Compound; Space group; Method; Plasma frequency [eV]; Rms Fermi velocity [×10⁵ m/s]; Resistivity times mean free path [×10⁻¹⁶ Ω m²]; Lowest plasma frequency [eV]; Highest plasma frequency [eV]; Resistivity times mean free path along best axis [×10⁻¹⁶ Ω m²]
Sn5Sb; P6/mmm; r²SCAN; 8.96; 13.6; 8.58; 8.19; 9.33; 8.15
Sc3Ru2Cu; Cmmm; r²SCAN; 4.36; 5.34; 14.6; 4.03; 4.53; 13.2
ErFe4Al8; I4/mmm; r²SCAN; 3.97; 4.38; 15.4; 3.02; 4.37; 12.8
SrNiSn4; Cmcm; r²SCAN; 4.71; 6.44; 15.4; 4.47; 4.88; 14.3